DFT results

| formula | symmetry | method | bandgap calculated using HSE06 with SOC [eV] | HSE06 spin-splitting energy ΔE at the VBM [meV] | HSE06 Rashba coefficient α<sub>R</sub> at the VBM [eV Å] | HSE06 spin splitting at the conduction band minimum [meV] | Rashba parameter at the conduction band minimum (HSE06) [eV Å] | single-axis share of the spin texture at the conduction band minimum in HSE06 [%] |
|---|---|---|---|---|---|---|---|---|
| calcium zinc bismuth arsenide (Ca<sub>2</sub>ZnBiAs) | Cmc2<sub>1</sub> | HSE06 with spin-orbit coupling | 0.41 | 34 | 1.10 | 35 | 1.07 | 82 |